When trigonal Sr2LaF7 (space group P3m1) is calculated with r2SCAN meta-GGA, the c-axis hole effective mass is 2.3 m0.
We ran r²SCAN+rVV10 on Rb2BiPuTe4 (space group P2/m) and found that its energy separation to the next valence band of the same spin is 0.22 eV.
We ran r²SCAN+U on Sr2Mn2O5 (space group Pbam) and found that its band-gap shift per unit pressure is 9.5 meV/GPa, its calculated V(dE_g/dV) is -1.13 eV, its calculated hydrostatic deformation potential of the lowest direct gap (dE/d ln V) is -1.06 eV, its d ln μ/d ln V of the magnetic moment μ is 0.21 and its B is 119 GPa.
We ran r2SCAN meta-GGA on orthorhombic CoPd2Pt5 (space group Fmmm) and found that its on-site magnetic moment m_Co is 2.35 μ_B and its on-site magnetic moment m_Pd is 0.26 μ_B.
We ran r2SCAN meta-GGA on MgZrAu (space group P63/mmc) and found that its product of resistivity and electron mean free path along the least favourable axis is 20.5 ×10⁻¹⁶ Ω m².
When rhombohedral Tl2(PF6)Cl (space group R-3m) is calculated with r2SCAN meta-GGA, the minimum P–F interatomic distance is 1.62 Å, the minimum Tl–F interatomic distance is 3.02 Å and the minimum Tl–Cl interatomic distance is 3.34 Å.
When orthorhombic Y2AuZn3 (space group Fmmm) is calculated with r2SCAN meta-GGA, the occupation n_4d per Y atom is 2.5, the centroid of the occupied Y 4d PDOS (E_F = 0) is -2.13 eV, the occupation n_5d per Au atom is 9.6, the centroid of the occupied Au 5d PDOS (E_F = 0) is -4.95 eV, the occupation n_3d per Zn atom is 9.9 and the centroid of the occupied Zn 3d PDOS (E_F = 0) is -7.29 eV.
We ran r2SCAN meta-GGA on orthorhombic VRuRhIr (space group Pmmm) and found that its plasma energy ħω_p is 6.09 eV, its Fermi velocity v_F (rms) is 5.05 ×10⁵ m/s, its ρ·λ is 7.29 ×10⁻¹⁶ Ω m², its ħω_p,min is 5.74 eV, its maximum plasma frequency is 6.56 eV and its resistivity × MFP along the best axis is 6.62 ×10⁻¹⁶ Ω m².
We ran r²SCAN+rVV10 on Rb3La2AcSe6 (space group C2/m) and found that its electron band mass is 0.62 m0.
We ran r2SCAN meta-GGA on orthorhombic ScRh2Ga3 (space group Cmcm) and found that its N(E_F) is 0.37 per eV per atom.
We ran r²SCAN+rVV10 on monoclinic Ba2CuP2 (space group C2/m) and found that its occupation n_5p per Ba atom is 6.0, its centroid of the occupied Ba 5p PDOS (E_F = 0) is -13.84 eV, its occupation n_3d per Cu atom is 9.8, its centroid of the occupied Cu 3d PDOS (E_F = 0) is -3.38 eV, its occupation n_3p per P atom is 4.6 and its centroid of the occupied P 3p PDOS (E_F = 0) is -2.68 eV.
When Zr6P2S (space group C2/m) is calculated with r2SCAN meta-GGA, the minimum Zr–S interatomic distance is 2.49 Å and the minimum Zr–P interatomic distance is 2.68 Å.
We ran r2SCAN meta-GGA on Ba4SrPa3O12 (space group Im-3m) and found that its cell volume per atom is 18.1 A^3/atom.
We ran r2SCAN meta-GGA on orthorhombic BaSr2 (space group Pnma) and found that its cell volume per atom is 60.2 A^3/atom.
We ran r2SCAN meta-GGA on orthorhombic MoRh2 (space group Pnma) and found that its reflectivity at 450 nm is 68 %, its reflectivity at 550 nm is 68 %, its reflectivity at 633 nm is 66 % and its reflectivity at 650 nm is 66 %.
When triclinic Au5Si2Bi2 (space group P-1) is calculated with r2SCAN meta-GGA, the occupation n_5d per Au atom is 9.6, the centroid of the occupied Au 5d PDOS (E_F = 0) is -5.03 eV, the occupation n_3p per Si atom is 2.9, the centroid of the occupied Si 3p PDOS (E_F = 0) is -3.98 eV, the occupation n_6s per Bi atom is 2.0 and the centroid of the occupied Bi 6s PDOS (E_F = 0) is -11.06 eV.